First-principles data

Compound, Space group, Method, Remark, Formation energy [eV/atom]
CeLaFe2Pb2, P4mm, GGA-PBEsol, doubtful, -0.06
BaSrCuO₃, #44, GGA-PBE, doubtful: it includes the strain energy of another functional's geometry, -1.95
ordered Mg₀.₅Zn₀.₅Te, #160, PET-OMAD-S (machine-learned potential), -, -0.59
HfZrN2, P4/mmm, rev-vdW-DF2, -, -2.03
beta-Sn₃N₄, -, PET-OMat-S (machine-learned potential), -, 0.26
ordered CdSn₀.₅Ge₀.₅O₃, #146, DFT-LDA, -, -1.75
CoCuAl₂, #123, SevenNet-l3i5 (machine-learned potential), doubtful: it relaxed to a cell whose proportions differ from the given one's by over 8%, -0.47
SnSc2S2Te2, I-4m2, GGA-PBE, -, -0.96
Ru4GeSi3, R3, DFT-LDA, -, -0.57
PdCoNi₂, #216, DFT-LDA, doubtful: it includes the strain energy of another functional's geometry, 0.24
GaTaC₂, #186, revPBE, -, 0.24
Zn3SeTe2, P3m1, rev-vdW-DF2, doubtful: it includes the strain energy of another functional's geometry, -0.47
ordered CsAuBr₂.₅Cl₀.₅, #42, PET-MAD-S 1.6 (machine-learned potential), -, -1.18
CdBe₄S₅, #160, PW91, -, -0.94
Sr2SnGeF8, P4mm, DFT-LDA, doubtful: it includes the strain energy of another functional's geometry, -3.26
Li2I3, R-3c, PET-MAD-S 1.6 (machine-learned potential), -, -1.10